DFT results

| Formula | Symmetry | Case | Functional | Energy of substitution [eV] |
|---|---|---|---|---|
| Sc7In | Fm-3m | Hf substituting for Sc (next to 2 In and 10 Sc), 1 in 28 | PET-OMat-S (machine-learned potential) | 0.23 |